compound & symmetry & case & functional & remark & result \\
\hline
ordered ScTe$_{0.75}$Se$_{0.25}$ & C2/m & - & DFT-PBEsol & - & electronic density of states near the Fermi level (within about 0.4 eV) 0.669 states/eV per atom; E$_{mix}$ (ref. ScTe and ScSe, both P63/mmc) 35.96 meV atom⁻¹ \\
VTaO4 & P2/c & - & DFT-PBEsol & - & electronic density of states near the Fermi level (within about 0.4 eV) 0.445 states/eV per atom; spin polarization around the Fermi energy 99.22 %; largest local spin magnetic moment μ$_{spin}$ 1.533 μ_B \\
V11Ru & Immm & (001) surface, 18.7 Å film & PET-MAD-S 1.6 (machine-learned potential) & - & surface energy 2.92 J/m2 \\
Cd4Zn4S3Se5 & P3m1 & Ag substituting for Cd (site 2 of 4), 8.33% Ag & DFT-HSE06 & doubtful: the k-mesh, or the interpolation on it, may be too coarse & calculated maximum gap around the Fermi energy 1.504 eV \\
Hf$_2$FeCu(110) surface & P4/mmm & film thickness 6.6 Å & DFT-HSE06 & doubtful & electronic density of states near the Fermi level (within about 0.2 eV) 0.569 states/eV per atom \\
NaMgSb & P4/nmm & Ca dopant on a Mg site, 1/16 substitution & DFT-r2SCAN & - & substitution energy -0.41 eV \\
HfTi$_2$Ga$_2$(100) surface & P4/mbm & film thickness 10.8 Å & DFT-r2SCAN & - & electronic density of states near the Fermi level (within about 0.2 eV) 1.093 states/eV per atom \\
CoPd$_9$Cu$_2$ & P4/mmm & - & DFT-r2SCAN & not the ground state; doubtful: the run may have ended in a false, metastable or unconverged electronic or spin state & electronic density of states near the Fermi level (within about 0.4 eV) 0.988 states/eV per atom; spin polarization around the Fermi energy -28.63 %; largest local spin magnetic moment μ$_{spin}$ 2.316 μ_B \\